DFT results

When substitutional W on the Zn site in Zn3MgSe4 (#215) (alloy with an ordered atomic arrangement) is calculated with DD-RSH-CAM, the distance between W and its nearest neighbor Se in the +2 charge state is 2.43 Å, the distance of the W atom from the lattice site, charge +2 is 0.01 Å, the distance between W and its nearest neighbor Se in the +1 charge state is 2.49 Å, the distance of the W atom from the lattice site, charge +1 is 0.03 Å, the distance between W and its nearest neighbor Se in the 0 charge state is 2.55 Å and the distance of the W atom from the lattice site, charge 0 is 0.01 Å.